Relaxed structures from a DFT study of Sb on Cd's site in Mg3CdTe4 (P-43m)

They can include metastable forms and reference structures, such as a clean host or a free molecule. Learned potentials proposed many of the starting structures, and made any amorphous part.

A periodic cell (Cd5Mg18SbTe24, charge +1), relaxed in DD-RSH-CAM:
48
Lattice="6.4584 -6.4584 6.4584 6.4584 -6.4584 -6.4584 6.4584 12.9167 0" pbc="T T T"
Sb 6.465 -6.449 -6.451
Te 11.292 -1.619 -4.789
Te 8.093 1.636 -4.793
Te 8.173 -4.738 -4.741
Te 11.207 4.763 -4.743
Mg 9.746 -6.481 -3.179
Mg 6.429 -3.169 -3.179
Mg 12.926 -3.226 -3.222
Mg 9.69 0.009 -3.211
Mg 6.46 3.241 -3.222
Mg 12.945 3.189 -3.18
Mg 9.633 6.498 -3.176
Te 8.091 -8.079 -1.639
Te 4.832 -4.821 -1.636
Te 11.293 -4.806 -1.622
Te 8.106 -1.63 -1.62
Te 14.554 -1.63 -1.625
Te 4.835 1.645 -1.621
Te 11.276 1.644 -1.618
Te 8.093 4.819 -1.619
Mg 9.644 -9.642 0.038
Cd 6.467 -6.446 0.01
Cd 12.937 -6.437 0.002
Mg 3.28 -3.257 0.042
Mg 16.098 -3.273 -0.024
Mg 9.701 -3.217 0.007
Cd 6.493 0.029 0.01
Cd 12.898 -0.012 0.006
Mg 9.689 3.236 0.012
Mg 3.29 3.29 -0.022
Cd 6.458 6.453 0.011
Te 11.291 -8.088 1.625
Te 8.107 -4.816 1.635
Te 4.84 -1.619 1.635
Te 14.548 1.637 1.633
Te 11.286 4.836 1.636
Te 8.096 8.107 1.635
Te 11.279 -1.636 1.653
Te 8.111 1.654 1.657
Mg 9.746 -6.407 3.194
Mg 6.522 -3.173 3.193
Mg 9.699 0.011 3.231
Mg 12.87 3.194 3.196
Mg 9.648 6.422 3.197
Te 8.17 -8.157 4.747
Te 4.765 -4.741 4.75
Te 8.111 -1.62 4.833
Te 11.286 1.637 4.839

A periodic cell (Cd5Mg18SbTe24, net moment 1 μB), relaxed in DD-RSH-CAM:
48
Lattice="6.4584 -6.4584 6.4584 6.4584 -6.4584 -6.4584 6.4584 12.9167 0" pbc="T T T"
Te 7.976 -4.928 -4.929
Te 11.262 -1.643 -4.781
Te 8.071 1.626 -4.8
Te 11.157 4.691 -4.564
Mg 9.641 -6.372 -3.275
Mg 6.536 -3.266 -3.27
Mg 12.938 -3.213 -3.212
Mg 9.69 0.019 -3.207
Mg 6.491 3.259 -3.2
Mg 12.99 3.19 -3.117
Mg 9.66 6.532 -3.119
Te 1.845 -1.727 -1.762
Te 8.128 -8.042 -1.611
Te 4.869 -4.779 -1.605
Te 11.276 -4.798 -1.645
Te 8.109 -1.637 -1.635
Te 14.597 -1.631 -1.62
Te 11.292 1.623 -1.584
Te 4.846 1.705 -1.595
Te 8.1 4.842 -1.574
Cd 6.477 -6.435 0.019
Cd 12.914 -6.444 -0.028
Mg 9.714 -3.2 0.006
Cd 6.488 0.028 -0.02
Cd 12.932 -0.033 0.016
Mg 9.718 3.249 0.037
Cd 6.417 6.446 0.034
Mg 9.678 -9.605 0.068
Mg 3.308 -3.233 0.082
Mg 16.138 -3.238 0.055
Mg 3.178 3.189 0.087
Te 8.125 -4.79 1.649
Te 14.576 1.625 1.631
Te 8.08 8.107 1.631
Te 11.335 -8.074 1.659
Te 4.847 -1.56 1.655
Te 11.294 -1.628 1.673
Te 8.118 1.654 1.655
Te 11.313 4.848 1.669
Mg 9.797 -6.364 3.204
Mg 6.553 -3.105 3.194
Mg 12.948 3.221 3.222
Mg 9.683 6.483 3.219
Mg 9.725 0.044 3.252
Te 4.723 -4.593 4.672
Te 8.162 -1.598 4.856
Te 11.305 1.682 4.855
Sb 12.45 6.009 6.01

A periodic cell (Cd5Mg18SbTe24, charge -1), relaxed in DD-RSH-CAM with forces of up to 0.14 eV/Å left:
48
Lattice="6.4584 -6.4584 6.4584 6.4584 -6.4584 -6.4584 6.4584 12.9167 0" pbc="T T T"
Te 8.023 -4.879 -4.87
Te 8.145 1.685 -4.864
Te 11.273 -1.622 -4.792
Te 11.143 4.668 -4.542
Mg 9.645 -6.337 -3.259
Mg 6.583 -3.243 -3.254
Mg 12.892 -3.225 -3.217
Mg 9.693 0.05 -3.234
Mg 6.514 3.242 -3.241
Mg 13.019 3.192 -3.151
Mg 9.674 6.554 -3.153
Te 11.141 -11.041 -1.778
Te 1.846 -1.761 -1.771
Te 8.157 -8.056 -1.609
Te 11.296 -4.815 -1.603
Te 4.867 -4.747 -1.61
Te 8.121 -1.583 -1.614
Te 14.51 -1.643 -1.625
Te 11.309 1.624 -1.603
Te 4.847 1.725 -1.61
Te 8.092 4.853 -1.611
Mg 16.264 -3.121 -0.072
Cd 6.484 -6.43 -0.03
Cd 12.958 -6.443 0.02
Mg 9.701 -3.204 -0.002
Cd 6.464 0.05 -0.004
Mg 9.695 3.237 -0.025
Mg 9.677 -9.629 0.106
Mg 3.278 -3.234 0.101
Cd 12.935 0.003 0.05
Mg 3.178 3.189 0.12
Cd 6.476 6.464 0.064
Te 8.113 -4.796 1.648
Te 11.296 4.832 1.575
Te 11.342 -8.063 1.682
Te 4.843 -1.555 1.666
Te 11.286 -1.642 1.661
Te 8.115 1.669 1.656
Te 14.516 1.674 1.687
Te 8.152 8.045 1.692
Mg 9.771 -6.378 3.231
Mg 6.517 -3.137 3.213
Mg 9.696 0.003 3.239
Mg 12.83 3.323 3.317
Mg 9.804 6.357 3.342
Te 11.299 1.589 4.839
Te 8.146 -1.624 4.856
Sb 12.301 5.861 5.875

A periodic cell (Cd5Mg18SbTe24, charge -2, net moment 1 μB), relaxed in DD-RSH-CAM:
48
Lattice="6.4584 -6.4584 6.4584 6.4584 -6.4584 -6.4584 6.4584 12.9167 0" pbc="T T T"
Te 8.039 -4.901 -4.956
Te 11.25 -1.596 -4.854
Te 11.012 4.052 -4.021
Mg 9.958 6.549 -3.446
Mg 9.653 -6.38 -3.332
Mg 6.612 -3.274 -3.299
Mg 9.713 0.126 -3.282
Mg 6.583 3.232 -3.208
Mg 13.241 2.986 -2.941
Te 4.893 -4.753 -1.653
Te 11.293 -4.823 -1.669
Te 8.159 -1.579 -1.676
Te 14.501 -1.627 -1.709
Te 4.852 1.688 -1.667
Te 8.147 4.954 -1.679
Te 8.219 -8.03 -1.555
Te 1.565 -1.475 -1.535
Te 11.349 1.493 -1.467
Mg 3.205 -3.13 -0.11
Mg 16.407 -2.913 -0.096
Cd 6.477 0.036 -0.054
Mg 9.729 3.306 -0.081
Mg 9.784 -9.713 0.034
Cd 6.462 -6.425 -0.005
Cd 12.925 -6.439 0.028
Mg 9.727 -3.203 -0.037
Mg 3.188 3.192 0.029
Cd 6.455 6.478 -0.021
Cd 12.982 -0.123 0.15
Sb 17.834 -0.368 0.369
Te 14.605 -4.731 1.511
Te 8.166 -4.808 1.616
Te 4.845 -1.584 1.576
Te 8.121 1.697 1.585
Te 11.319 4.822 1.633
Te 8.181 8.076 1.572
Te 11.335 -8.091 1.682
Te 11.27 -1.692 1.731
Te 14.548 1.683 1.662
Mg 6.532 -3.145 3.141
Mg 9.701 0.08 3.229
Mg 6.42 3.246 3.171
Mg 9.74 6.47 3.229
Mg 9.679 -6.506 3.291
Mg 13.023 3.341 3.305
Te 4.782 -4.631 4.623
Te 8.13 -1.587 4.806
Te 11.317 1.699 4.795

A periodic cell (Cd5Mg18SbTe24, charge -3), relaxed in DD-RSH-CAM:
48
Lattice="6.4584 -6.4584 6.4584 6.4584 -6.4584 -6.4584 6.4584 12.9167 0" pbc="T T T"
Sb 12.452 4.93 -5.925
Te 8.011 -4.784 -4.933
Te 8.232 1.664 -4.922
Te 11.241 -1.643 -4.714
Te 10.46 4.582 -3.816
Mg 13.022 3.421 -3.611
Mg 9.58 -6.289 -3.299
Mg 6.498 -3.21 -3.307
Mg 6.638 3.271 -3.277
Mg 9.705 0.086 -3.17
Mg 9.425 6.84 -2.895
Te 8.099 -8.032 -1.698
Te 11.347 -4.809 -1.679
Te 11.454 1.641 -1.693
Te 4.856 1.739 -1.704
Te 14.712 -1.724 -1.595
Te 8.078 -1.579 -1.633
Te 4.826 -4.579 -1.497
Te 7.891 4.92 -1.415
Mg 9.767 -9.667 -0.16
Mg 9.782 3.284 -0.173
Cd 6.437 -6.429 -0.07
Mg 9.717 -3.22 -0.079
Cd 13.022 -0.043 -0.065
Cd 13.02 -6.448 -0.023
Mg 16.635 -3.062 0.037
Cd 6.408 0.062 -0.025
Mg 3.198 3.241 0.04
Mg 9.47 9.844 0.094
Cd 6.32 6.607 0.204
Te 8.164 1.673 1.542
Te 14.559 1.733 1.542
Te 11.308 -8.042 1.561
Te 8.088 -4.743 1.576
Te 11.363 -1.7 1.562
Te 4.764 -1.514 1.64
Te 11.307 4.817 1.589
Te 8.264 7.944 1.742
Mg 9.719 -0.062 3.097
Mg 9.723 -6.385 3.151
Mg 6.35 -3.208 3.202
Mg 6.574 3.254 3.227
Mg 12.937 3.25 3.208
Mg 9.905 6.444 3.389
Te 8.181 -8.079 4.629
Te 8.13 -1.642 4.728
Te 11.292 1.524 4.68
Te 5 -4.82 4.899

A periodic cell (Cd5Mg18SbTe24, atomic moments summing to 0.4 μB), relaxed in r2SCAN+rVV10:
48
Lattice="6.4584 -6.4584 6.4584 6.4584 -6.4584 -6.4584 6.4584 12.9167 0" pbc="T T T"
Sb 12.444 6.922 -5.976
Te 11.316 -1.619 -4.829
Te 8.091 1.587 -4.838
Te 8.32 -4.694 -4.719
Te 11.16 4.568 -4.689
Mg 9.777 -6.527 -3.208
Mg 6.48 -3.22 -3.231
Mg 9.687 -0.026 -3.228
Mg 13.002 3.124 -3.199
Mg 6.489 3.206 -3.239
Mg 9.684 6.42 -3.226
Te 8.076 -8.076 -1.653
Te 4.825 -4.827 -1.673
Te 4.841 1.599 -1.691
Te 11.325 -4.842 -1.627
Te 8.093 -1.631 -1.608
Te 14.57 -1.644 -1.645
Te 11.303 1.584 -1.628
Te 8.091 4.8 -1.617
Te 1.53 -1.519 -1.526
Mg 16.114 -3.328 -0.074
Mg 3.199 -3.187 -0.093
Mg 3.332 3.271 -0.087
Cd 12.912 -6.502 0.002
Mg 9.696 -3.255 -0.019
Cd 6.48 0.034 0.002
Cd 12.934 -0.024 0.036
Mg 9.713 3.204 -0.024
Mg 16.13 3.233 -0.027
Cd 6.462 6.465 -0.009
Cd 12.886 6.464 -0.015
Te 11.272 -8.135 1.623
Te 8.139 -4.883 1.597
Te 4.851 -1.658 1.571
Te 11.291 -1.674 1.635
Te 14.584 1.627 1.634
Te 8.115 1.657 1.642
Te 11.325 4.755 1.624
Te 8.142 8.074 1.576
Mg 6.555 -3.21 3.116
Mg 9.682 6.381 3.145
Mg 9.709 -0.005 3.2
Mg 6.463 3.228 3.228
Mg 9.648 -6.548 3.26
Mg 13.02 3.266 3.273
Te 4.724 -4.692 4.601
Te 8.109 -1.633 4.796
Te 11.317 1.624 4.767
